DFT results

Cs2SiF6 (space group P-3m1); r2SCAN; ρ 4.31 g/cm³; E_compound − E_competing phases 15 meV/atom; cohesive energy 4.65 eV atom⁻¹
Zn8Hf4La (space group P6/mmm, #191); r2SCAN; E_compound − E_competing phases 29 meV/atom
SnCu2ScY (space group P4_2/mnm, #136), spin polarization neglected; r2SCAN; ρ 6.52 g/cm³; cohesive energy 4.30 eV atom⁻¹; total DOS at the Fermi energy 0.33 per eV per atom
Mo2LuTlO8 (space group P-3m1, #164); r2SCAN; formation enthalpy -2.41 eV atom⁻¹